Task: estimate the DD-PBE0 on HSE06 geometries result for Ge on La's site next to a vacancy of La in hexagonal La2O3 [P-3m1] (charge -1, spin 1/2, about C1 symmetry, nucleus: La with 7 O at 2.35 to 2.69 Å, 2.69 Å from the atom with the most spin) (remark: this charge is never the stable one).
Answer: local spin population from Voronoi analysis -0.005 electrons

Task: estimate the r2SCAN on HSE06 geometries result for Te on Si's site next to interstitial F in diamond cubic Si [Fd-3m] (charge 0, spin 1/2, about C3v symmetry, nucleus: Te with 4 Si at 2.61 to 2.90 Å, part of the defect, 2.61 Å from the atom with the most spin) (remark: the cell is far too small for this state; sensitive to the k-mesh).
Answer: local spin population from Voronoi analysis 0.029 electrons

Q: What does r2SCAN on HSE06 geometries give for Ti on Hf's site in HfO2 [Pca21] (charge +2, spin 1, about C1 symmetry, nucleus: Hf with 7 O at 2.02 to 2.28 Å, 2.28 Å from the atom with the most spin) (remark: a lower, rearranged state exists; the electron may be partly the host's own)?
A: The local spin population from Voronoi analysis is -0.011 electrons.

Q: What does DD-PBE0 on HSE06 geometries give for substitutional tantalum on the hafnium site (Ta(Hf)) in ordered Hf0.5Zr0.5O2 [Pc, monoclinic] (polar orthorhombic phase, Hf and Zr in alternate (001) planes, charge 0, spin 1/2, about C1 symmetry, nucleus: Ta with 7 O at 2.03 to 2.27 Å, part of the defect and with the most spin)?
A: The local spin population from Voronoi analysis is 0.681 electrons.

Task: estimate the HSE06 result for a sulfur–boron defect pair (S(C)–B(C)) in 4H-carborundum (4H polytype, charge 0, spin 1/2, on the hexagonal site of C and the quasi-cubic site of C, about C1 symmetry, nucleus: Si with 4 C at 1.88 to 1.89 Å, 2.72 Å from the atom with the most spin) (remark: probably depends on the cell's size).
Answer: local spin population from Voronoi analysis 0.057 electrons, integrated s spin density inside the atomic PAW sphere 0.003 electrons, p-orbital spin population in the atom's PAW sphere 0.005 electrons and Nd↑ − Nd↓ in the atom's PAW sphere 0.011 electrons

Q: What does HSE06 give for a copper substitutional (Cu(Ge)) in germanium (at the measured lattice, charge 0, spin 1/2, about Cs symmetry, nucleus: Ge with 4 Ge at 2.44 to 2.45 Å, 3.96 Å from the atom with the most spin, mean of 2 alike) (remark: probably depends on the cell's size; sensitive to the k-mesh)?
A: The local spin population from Voronoi analysis is 0.016 electrons, the integrated s spin density inside the atomic PAW sphere is 0.001 electrons and the p-orbital spin population in the atom's PAW sphere is 0.009 electrons.

Q: What does DD-PBE0 on HSE06 geometries give for a vacancy–nitrogen defect pair (V(Ga)–N(P)) in gallium(III) phosphide (charge -1, spin 1, about C3v symmetry, nucleus: Ga with 4 P at 2.34 to 2.37 Å, 2.34 Å from the atom with the most spin, mean of 3 alike)?
A: The local spin population from Voronoi analysis is 0.007 electrons.

Task: estimate the r2SCAN on HSE06 geometries result for a tantalum–scandium defect pair (Ta(Zr)–Sc(Zr)) in monoclinic zirconium oxide [P21/c, monoclinic] (charge +1, spin 1/2, about C1 symmetry, nucleus: Sc with 7 O at 2.06 to 2.27 Å, part of the defect, 2.14 Å from the atom with the most spin).
Answer: local spin population from Voronoi analysis -0.013 electrons

Task: estimate the PBEsol on HSE06 geometries result for a tin–phosphorus defect pair (Sn(Si)–P(Si)) in α-quartz silicon dioxide [P3221, trigonal] (charge 0, spin 1/2, about C1 symmetry, nucleus: Sn with 4 O at 1.96 to 2.17 Å, part of the defect and with the most spin).
Answer: local spin population from Voronoi analysis 0.438 electrons

Task: estimate the PBEsol on HSE06 geometries result for a zirconium–scandium defect pair (Zr(Al)–Sc(Al)) in aluminium nitride (charge -1, spin 1, about Cs symmetry, nucleus: Al with 4 N at 1.83 to 1.90 Å, 3.24 Å from the atom with the most spin, mean of 2 alike).
Answer: local spin population from Voronoi analysis 0.013 electrons

Task: estimate the r2SCAN on HSE06 geometries result for Al on C's site next to interstitial C in C [Fd-3m] (charge -2, spin 1/2, about Cs symmetry, nucleus: C with 3 C at 1.40 to 1.43 Å and 1 Al at 1.80 Å, 1.4 Å from the atom with the most spin).
Answer: local spin population from Voronoi analysis -0.006 electrons

Q: What does r2SCAN on HSE06 geometries give for Ge on P's site in zinc-blende InP [F-43m] (charge 0, spin 1/2, about C1 symmetry, nucleus: In with 3 P at 2.54 to 2.57 Å and 1 Ge at 2.70 Å, 2.7 Å from the atom with the most spin) (remark: sensitive to the k-mesh)?
A: The local spin population from Voronoi analysis is 0.087 electrons.